[r2SCAN] AuAl₂ in Fm3̄m, helium in an interstitial position (Heᵢ), at 1 bar He, assuming no compound formation (remark: not checked against measurements): log10 of the helium solubility (atoms per host atom) at 100 °C = -21.9, log10 of the helium solubility (atoms per host atom) at 400 °C = -15.1, log10 of the helium solubility (atoms per host atom) at 800 °C = -11.9